DFT results

Formula & Symmetry & Case & Method & Remark & Result \\
\hline
pair of neutral Cu and Cd atoms in vacuum & - & Φ = V/V$_{C}$, with V$_{C}$ the bare-nucleus Coulomb repulsion, lowest electronic state found & scalar-relativistic r2SCAN & not checked against measurements & Coulomb screening factor for atoms 0.3 Å apart 0.130; Coulomb screening factor for atoms 0.35 Å apart 0.102; Coulomb screening factor for atoms 0.4 Å apart 0.0813; Coulomb screening factor for atoms 0.45 Å apart 0.0659; Coulomb screening factor for atoms 0.5 Å apart 0.0527; Coulomb screening factor for atoms 0.6 Å apart 0.0332 \\
third transition state in the aqueous cleavage of the Si-O bond of Si(OSiH3)3-OH (a cluster model of SiO2) by water & - & 3 further explicit waters, in pure water, associative path; at this point: H transfer & ωB97M-V/SMD//B3LYP-D4 & - & Si–O(leaving group) Wiberg bond index 0.55; IAO charge on the central Si atom 1.87 e; net atomic charge of the leaving O from IAO population analysis -0.75 e \\
transition state 1 of the Si(NH$_{2}$)$_{3}$-N(SiH$_{3}$)$_{2}$ + HF$_{2}$⁻ reaction in water (Si-N cleavage, silicon nitride cluster model) & - & 3 further explicit waters, etchant at 1 mol/L, associative path; at this point: Si-F forms & ωB97M-V/SMD//B3LYP-D4 & - & Si–N(leaving group) Wiberg bond index 0.76; IAO charge on the central Si atom 1.73 e; net atomic charge of the leaving N from IAO population analysis -1.32 e; WBI of the forming Si–F bond 0.14 \\
rutile SnO$_{2}$ & - & magnesium on the tin site (Mg$_{\mathrm{Sn}}$), lowest-energy configuration for each charge state & hybrid DFT (HSE06) & the supercell may bias an open shell's anisotropy; not checked against measurements & lowest principal value of the force dipole tensor at defect charge q = 0 (positive when it dilates the crystal) -2.9 eV; intermediate principal elastic dipole component, charge 0 (sign convention: positive = expansive) 0.8 eV; maximum eigenvalue of the elastic dipole tensor P$_{ij}$ for q = 0 (positive = expansive) 10.3 eV \\
diamond cubic Si & - & complex formed by a tellurium substitutional and a silicon vacancy (Te$_{\mathrm{Si}}$–v$_{\mathrm{Si}}$), M$_{tot}$ = 1 μ_B at q = -1, M$_{tot}$ = 0 μ_B at q = -2 & HISS & it has rearranged away from the named sites; one vibration describes it poorly; such values missed their lab check & Huang–Rhys factor on the q = -1 potential energy surface, starting from the q = -2 structure 45; effective vibrational quantum ħΩ at charge -1 along the generalized coordinate Q between charge states -1 and -2 9 meV; Huang–Rhys factor on the q = -2 potential energy surface, starting from the q = -1 structure 45; effective vibrational quantum ħΩ at charge -2 along the generalized coordinate Q between charge states -1 and -2 6 meV \\
IrAl & Pm-3m & free-standing 1.56 nm diameter [111] nanowire, 74 atoms per repeat, as Al37Ir37 & RPBE on rescaled r2SCAN geometries & not checked against measurements & formation energy per atom relative to the parent bulk crystal at 0 K 0.437 eV per atom; energy relative to bulk, normalised to the nominal surface area (T = 0 K) 1.99 J m⁻² \\
polar orthorhombic (Pca21) Hf0.5Zr0.5O2 with Sr on 3.12% of the cation sites and compensating vacancies on 1.56% of the O sites & - & stress-free, one quasi-random Zr16Hf15SrO63 cell & DFT (LDA) & - & mean static dielectric constant at fixed strain 23.0; low-frequency dielectric constant along [100], the long axis, at constant strain 20.3; static dielectric constant along b at fixed strain 24.6; polar-axis (c) static dielectric constant, strain-clamped 24.2 \\
adsorbate-free β-Si$_{3}$N$_{4}$(0001) & - & C atom (bonded to 3 H and Al) of intact adsorbed AlMe3, areal coverage of 0.67 per square nanometer & HSE06 ΔSCF on r2SCAN+rVV10 geometries & its lab check passed, but had no case like this; the surface is metastable, as it has a lower form; at best metastable, as a reacted form is lower & C 1s XPS peak position on a binding-energy scale zeroed at the adsorbate-free surface's vacuum level and calibrated with one measured line 290.40 eV \\
amorphous InGaZnO4 (cooled at 270 K/ps) & - & O atom (bonded to 3 Ga; 2.55 Å from the defect) at interstitial H (charge +1; as a hydroxyl; nearest metals Zn at 2.2 Å, Ga at 2.4 Å, Zn at 2.6 Å, Zn at 2.7 Å and In at 2.7 Å) & LAK on r2SCAN geometries & such values missed their lab check; a learned potential made the glass & NQCC C_Q for ¹⁷O 4.05 MHz \\
aqueous conversion of [CrO2F2(H2O)] (trigonal bipyramidal, singlet) to [CrO2F2(H2O)2] (octahedral, singlet) & - & H₂O(l) used to balance the equation & ωB97M-V/SMD//B3LYP-D4 with 12 explicit outer waters and a learned potential's vibrations & not checked against measurements; unsure by about 10 kJ/mol & ΔG° at 25 °C 13.0 kJ mol⁻¹ \\
HfCp2Cl2 adsorbed on bare W(110) & - & coverage 0.88 per nm², reacted: split into HfC10H9Cl (on W), H (on W) and Cl (on W), 1 Hf-Cl and 1 C-H bonds opened & rev-vdW-DF2 & the same calculation in r2SCAN+rVV10 missed its lab check; other products may be lower & E$_{ads}$ for reactive adsorption from the gas phase (negative if exothermic) -3.53 eV \\
isolated HfO$_{2}$(111) slab of 2 cation planes constructed from the rhombohedral R3 phase & - & indexed with a = 5.1 Å, b = 5.1 Å, c = 5.1 Å, no adsorbates, positive and negative faces defined by the polarization of the unrelaxed slab & PBEsol on r2SCAN+rVV10 geometries & not checked against measurements & bulk energy of the parent phase with respect to monoclinic P21/c bulk 192.5 meV per cation \\
bare Ru(0001) & - & band of the C-H stretch of CH3 bonded to N (the 4th highest in wavenumber of 5 such; 2 modes per cell) at the reacting site after the step Hf(NMe2)4 → Hf(NMe2)3* + NMe2*, 1.0 nm² cell & rev-vdW-DF2 & the product may have lower forms & bond length averaged over the stretching bonds 1.118 Å \\
charge-compensated Al/Sc co-doped polar orthorhombic ZrO$_{2}$ (Pca2_1) with Al on 6.25% and Sc on 6.25% of cation sites and vacancies on 3.12% of O sites & - & relaxed lattice parameters and positions (zero stress), one Zr$_{28}$Al$_{2}$Sc$_{2}$O$_{62}$ SQS, no configurational averaging & DFT-PBEsol & not checked against measurements; a more distorted form of the stress-free polar phase is lower & ⟨ε$_{∞}$⟩ 5.30 \\
aqueous [LaF4(OH)]²⁻ & - & trigonal bipyramidal, singlet & ωB97M-V/SMD//B3LYP-D4 with no outer waters & - & HOMO level -9.801 eV; orbital energy of the possibly diffuse LUMO 0.695 eV; continuum solvation energy -852.7 kJ mol⁻¹; dipole moment μ about the centre of mass 1.79 D \\
the gas-phase dissociative electron attachment e⁻ + GeO(OH)2 → Ge(OH)2 + O⁻ & - & - & B2GP-PLYP-D3(BJ)//ωB97X-D3(BJ) & not checked against measurements & thermochemical onset at 0 K 2.13 eV \\